Compound & Space group & experiment & Theory & Result \\
\hline
Sn$_2$ZrBa$_3$O$_9$ & #123 & - & DFT (PBEsol) & density 6.890 g/cm³; mean distance to the nearest neighbour 2.234 Å; lattice constant a 4.150 Å; lattice constant c 12.38 Å; mean distance from the Sn site to its 6 nearest neighbours 2.067 Å \\
1T-hafnium disulphide & - & density 6.03 g/cm³ (hexagonal, theoretical density), a = 3.623 Å & rev-vdW-DF2 & density 6.115 g/cm³; mean distance to the nearest neighbour 2.543 Å; lattice constant a 3.613 Å; lattice constant c 5.827 Å; mean distance from the Hf site to its 6 nearest neighbours 2.543 Å \\